Task: estimate the HSE06 hybrid DFT result for SnTi₂Se₆ (tin titanium selenide) in C2/m, #12.
Answer: computed lowest direct bandgap 0.789 eV

Task: estimate the WC result for the Nb-Mo-W compound NbMo₅W₂ in P4̄m2, #115.
Answer: computed Eg 0.00 eV

Task: estimate the DFT-LDA result for LaAuSe2 in C2/m.
Answer: computed lowest direct bandgap 0.931 eV

Task: estimate the SevenNet-l3i5 (machine-learned potential) result for ScSbO4 in C2/m.
Answer: K0 136 GPa